Calculated properties

crystal & space group & case & method & remark & isotropic ¹¹B hyperfine coupling a [MHz] & axial ¹¹B hyperfine coupling b (A∥ = a + 2b) [MHz] \\
\hline
h-BN & P63/mmc & vacancy of N next to interstitial H, at the measured lattice, charge -1, spin 1/2, about Cs symmetry, nucleus: B with 1 H at 1.17 Å and 2 N at 1.43 Å, 2.64 Å from the atom with the most spin & r²SCAN on HSE06 geometries & in a test radical the isotropic part was over 25% off the all-electron value & 28.0 & 2.69 \\